Computed values

Task: estimate the r²SCAN result for Cl on the O site in Ba2Mn2As2O (C2/m) (1 in 4) (remark: doubtful).
Answer: total spin moment ms of the cell 0.001 μB and maximum local spin moment 4.012 μB

Q: What does GGA-PBEsol give for the (100) surface of In2TeS4 (I4/m) (3.6 Å film)?
A: The specific surface energy is 0.45 J/m².

Task: estimate the r²SCAN result for the (11-20) surface plane of Cu2Al (P-3m1) (8.2 Å film).
Answer: electron work function 4.72 eV

Q: What does HSE give for Cd substituting for Zn in Ca2Ag5Zn2 (P4/mmm) (1 in 8)?
A: The electronic density of states near the Fermi level (within about 0.4 eV) is 0.338 states/eV per atom.

Task: estimate the r²SCAN result for W2MoCo3 (Pmm2).
Answer: calculated band gap 0.00 eV

Q: What does GW (G₀W₀@PBEsol) give for the (101) surface plane of Cs2TeCl4I2 (I4/mmm) (6.3 Å film)?
A: The calculated min. direct gap is 4.690 eV.

Q: What does HSE03 give for RbBaHgBi (F-43m)?
A: The calculated band gap is 0.96 eV.

Task: estimate the HSE12 result for the (100) surface of Ta9Nb2 (C2/m) (7.7 Å film).
Answer: electronic density of states near the Fermi level (within about 0.2 eV) 0.763 states/eV per atom

Task: estimate the HSE result for the (110) surface plane of antifluorite Rb2O (4.7 Å film).
Answer: EA 0.97 eV

Task: estimate the DD-RSH-CAM result for Cr substituting for Ni in La2NiPtO6 (C2/m) (1 in 4) (remark: not the ground state).
Answer: calculated max. energy gap near EF 2.596 eV, calculated E_LUMO − E_HOMO 0.000 eV and total spin moment ms of the cell 10 μB

Q: What does WC give for Al on the Ge site in Sr2Cu3Ga4Ge (P-4m2) (1 in 4) (remark: doubtful: it includes the strain energy of another functional's geometry)?
A: The energy of substitution is -0.11 eV.

Task: estimate the HISS result for the (10-11) surface of ScCr6Ge6 (P6/mmm) (3.8 Å film).
Answer: electron work function 4.78 eV